Calculated properties

* NbWAlC in P63mc, Cd substituting for Al, 1 in 8: MACE-MPA-0 (machine-learned potential) energy of substitution 1.15 eV
* beta-trigermanium tetranitride, C substituting for N (site 1 of 2), 1/16 substitution: MACE-MPA-0 (machine-learned potential) energy of substitution 2.33 eV
* AlBP₂ in C2/m, No. 12, Ge substituting for P (next to 1 Al, 2 B and 1 P), 1/24 substitution: DFT (LDA) (remark: doubtful: it includes the strain energy of another functional's geometry) energy of substitution 0.81 eV
* Bi2Sb4Te9 in P-1, Se substituting for Te (site 3 of 5), 1 in 18: MACE-MPA-0+D3(BJ) (machine-learned potential) energy of substitution -0.23 eV
* Zn₃CdSeSTe₂ in Cm, No. 8, Br substituting for S, 1/4 substitution: PET-MAD-S 1.6 (machine-learned potential) energy of substitution 0.50 eV
* Ga₂TeSe in P6₃mc, No. 186, Ge substituting for Ga (next to 1 Ga and 3 Te), 1/16 substitution: r²SCAN+D3(BJ) (remark: doubtful: it includes the strain energy of another functional's geometry) energy of substitution 1.52 eV
* ZnCdSSe in R3m, No. 160, B substituting for Zn (next to 4 S), 1/8 substitution: DFT-r2SCAN energy of substitution 3.70 eV
* YAgCs₂Cl₆ in I4/mmm, No. 139, Se substituting for Cl, 1/18 substitution: PET-OMat-S+D3(BJ) (machine-learned potential) energy of substitution 3.12 eV
* GaVC2 in R3m, Ge substituting for V, 1 in 7: vdW-DF-cx (remark: doubtful: it includes the strain energy of another functional's geometry) energy of substitution 1.78 eV
* ZnCd₂Te₃ in P3m1, No. 156, Li substituting for Zn, 1/4 substitution: DFT-PBEsol energy of substitution -0.23 eV
* Zn₂CaAs₂ in P3̄m1, No. 164, Sb substituting for Zn, 1/12 substitution: DFT-r2SCAN energy of substitution 3.14 eV
* Zn₆CdMgO₈ in Cm, No. 8, P substituting for O (site 2 of 6), 1/16 substitution: RPBE+D3 (remark: doubtful: it includes the strain energy of another functional's geometry) energy of substitution 4.06 eV
* Ti₂HfBa₃O₉ in Pmm2, No. 25, Cl substituting for O (site 5 of 6), 1/18 substitution: DFT-PBE energy of substitution 3.81 eV
* K3GaO3 in C2/m, Ba substituting for K (6-fold site), 1 in 12: PET-OMat-S+D3(BJ) (machine-learned potential) energy of substitution -0.34 eV
* GeSi₇ in Amm2, No. 38, In substituting for Ge, 1/4 substitution: DFT (LDA) (remark: doubtful: it includes the strain energy of another functional's geometry) energy of substitution 1.15 eV
* CaN₂ (calcium pernitride) in I4/mmm, No. 139, C substituting for N, 1/16 substitution: DFT (LDA) (remark: doubtful: it includes the strain energy of another functional's geometry) energy of substitution 0.78 eV
* In₃PSb₂ in P3m1, No. 156, Mg substituting for In (next to 1 P and 3 Sb), 1/12 substitution: PET-MAD-S 1.6 (machine-learned potential) energy of substitution -0.07 eV
* ZnMnS₂ in Cm, No. 8, Al substituting for Zn, 1/8 substitution: DFT-PBE energy of substitution 0.23 eV
* Pb3BrI5 in P3m1, Te substituting for I (site 1 of 5), 1 in 20: SevenNet-0 (machine-learned potential) (remark: doubtful: it includes the strain energy of another functional's geometry) energy of substitution 1.22 eV
* InY₃N₄ in I4/mmm, No. 139, Pb substituting for In, 1/4 substitution: DFT-PBE (remark: doubtful: it includes the strain energy of another functional's geometry) energy of substitution 1.26 eV
* TiZrSi₂ in Pmc2₁, No. 26, Al substituting for Si (next to 2 Si, 3 Ti and 4 Zr), 1/16 substitution: DFT-PBE (remark: doubtful: it includes the strain energy of another functional's geometry) energy of substitution 0.84 eV
* W4SeTe7 in Pm, Mo substituting for W (site 1 of 4), 1 in 8: PET-OMat-S (machine-learned potential) (remark: doubtful: it includes the strain energy of another functional's geometry) energy of substitution -0.55 eV
* Hf₄CN₃ in R3̄m, No. 166, B substituting for N (site 1 of 2), 1/12 substitution: SevenNet-0 (machine-learned potential) energy of substitution 2.22 eV
* double perovskite NbScBa₂O₆ in Fm3̄m, No. 225, La substituting for Ba, 1/6 substitution: DFT (LDA) energy of substitution -0.14 eV
* C15 LaMg₂, Cd substituting for Mg, 1/16 substitution: SCAN (remark: doubtful: it includes the strain energy of another functional's geometry) energy of substitution -0.75 eV
* Ge₃Si₃N₈ in P6̄, No. 174, S substituting for N (next to 3 Ge), 1/16 substitution: DFT-PBE (remark: doubtful: it includes the strain energy of another functional's geometry) energy of substitution 3.30 eV
* BiNbLi₂O₆ in R3, No. 146, W substituting for Bi, 1/4 substitution: PET-MAD-S 1.6 (machine-learned potential) energy of substitution -6.72 eV
* gamma-Ta₂Ba₄O₉ in P6₃/m, No. 176, Nb substituting for Ta, 1/4 substitution: DFT-PBEsol energy of substitution 0.57 eV
* Zn₃CdSe₂Te₂ in Pm, No. 6, Ga substituting for Zn (site 3 of 3), 1/12 substitution: DFT-PBEsol energy of substitution 1.03 eV
* rhombohedral trinickel carbide, Au substituting for Ni, 1/24 substitution: DFT-PBEsol energy of substitution 1.62 eV
* Co₄NbTi in F4̄3m, No. 216, Mo substituting for Nb, 1/4 substitution: revPBE (remark: doubtful: it includes the strain energy of another functional's geometry) energy of substitution 0.76 eV
* SnGe₄Se₂Te₃ in Cm, No. 8, Bi substituting for Se (site 2 of 2), 1/6 substitution: PET-OMat-S (machine-learned potential) energy of substitution 1.17 eV